Compound  Symmetry  Method  Remark  Calculated band-gap energy [eV]
tetragonal Sr3SiO5  P4/ncc  hybrid DFT (HSE06)  -  5.5
SrBiMnFeO6  R3  hybrid DFT (HSE06)  -  2.6
cubic TmSm3O6  Ia-3  r2SCAN+rVV10  4f levels left out  4.0
tetragonal Zn2AgBO4  I-42m  r2SCANh  -  1.8
Ti3Re2Sn  P4/mmm  DFT (r2SCAN)  -  0.0
Pb4CrSn11Te16  I4/mmm  hybrid DFT (HSE06)  -  0.0
rhombohedral In4Sr3O9  R32  hybrid DFT (HSE06)  -  3.0
tetragonal MoPd23Sr8O32  I-4m2  hybrid DFT (HSE06)  -  0.0